Computed values

Y2Pt4ZnSn3 (P-4m2) by r²SCAN -> nearest neighbours (Pt–Sn) 2.55 Å, nearest neighbours (Pt–Zn) 2.63 Å, nearest neighbours (Y–Pt) 3.25 Å
Mg2Ag3Ga2 (C2/m) by r²SCAN -> nearest neighbours (Ga–Ga) 2.53 Å, nearest neighbours (Ag–Ga) 2.64 Å, nearest neighbours (Mg–Ga) 2.76 Å
CePd3As2 (C2/m) by r²SCAN -> nearest neighbours (Pd–As) 2.41 Å, nearest neighbours (Ce–As) 3.14 Å
Rb2TcBr2Cl4 (I4/mmm) by r2SCAN+rVV10 -> nearest neighbours (Tc–Cl) 2.36 Å, nearest neighbours (Tc–Br) 2.52 Å, nearest neighbours (Rb–Cl) 3.56 Å
LaGd3S6 (P21/m) by r²SCAN -> nearest neighbours (Gd–S) 2.69 Å, nearest neighbours (La–S) 2.95 Å
Y4AsSe3 (Cmmm) by r²SCAN -> nearest neighbours (Y–As) 2.81 Å, nearest neighbours (Y–Se) 2.89 Å
Na4EuSi2Po6 (C2) by r2SCAN+rVV10 -> nearest neighbours (Si–Si) 2.36 Å, nearest neighbours (Si–Po) 2.62 Å, nearest neighbours (Na–Po) 3.26 Å, nearest neighbours (Eu–Po) 3.34 Å
C18H20N8O2Pd (P-1) by r2SCAN+rVV10 -> nearest neighbours (O–H) 0.97 Å, nearest neighbours (N–H) 1.03 Å, nearest neighbours (C–H) 1.08 Å, nearest neighbours (C–N) 1.16 Å, nearest neighbours (C–C) 1.38 Å, nearest neighbours (Pd–C) 1.98 Å
La2CoInGa (P4/mmm) by r²SCAN -> nearest neighbours (Co–Ga) 2.34 Å, nearest neighbours (La–Co) 2.62 Å, nearest neighbours (La–In) 3.51 Å
C26H18N6O12 (P-1) by r2SCAN+rVV10 -> nearest neighbours (C–H) 1.08 Å, nearest neighbours (H–N) 1.12 Å, nearest neighbours (O–N) 1.22 Å, nearest neighbours (C–O) 1.24 Å, nearest neighbours (C–C) 1.35 Å
Ba2Mg3Ag2 (C2/m) by r²SCAN -> nearest neighbours (Mg–Ag) 2.89 Å, nearest neighbours (Ba–Ag) 3.36 Å
BaAu4Al8Ge (P4mm) by r²SCAN -> nearest neighbours (Au–Al) 2.58 Å, nearest neighbours (Al–Ge) 2.67 Å, nearest neighbours (Ba–Ge) 3.32 Å
ZrRuAu2 (P4/mmm) by r²SCAN -> nearest neighbours (Au–Au) 2.77 Å, nearest neighbours (Zr–Ru) 2.77 Å
Ta3W2 (I4/mmm) by r²SCAN -> nearest neighbours (Ta–W) 2.77 Å
Hf3FeRh2 (P4/mmm) by r²SCAN -> nearest neighbours (Hf–Fe) 2.75 Å, nearest neighbours (Hf–Rh) 2.78 Å
Ba4NiFe3O12 (R-3m) by r2SCAN+U -> nearest neighbours (Ni–O) 1.87 Å, nearest neighbours (Fe–O) 1.91 Å, nearest neighbours (Ba–O) 2.84 Å